- vanadium iron beryllium boride (VFe₂BeB₄) (space group Pmmm): DFT-PBE largest atomic magnetic moment 1.02 Bohr magnetons, saturation magnetisation μ_0M_s 0.37 T, magnitude of the spin polarisation of the Fermi-level density of states 7 %, E(lowest non-FM order) − E(FM) 0.0 meV per magnetic atom
- Ti3O3(BO3) (space group P63/m): DFT-PBE largest atomic magnetic moment 0.57 Bohr magnetons, saturation magnetisation μ_0M_s 0.00 T, magnitude of the spin polarisation of the Fermi-level density of states 0.0 %, E(lowest non-FM order) − E(FM) -16 meV per magnetic atom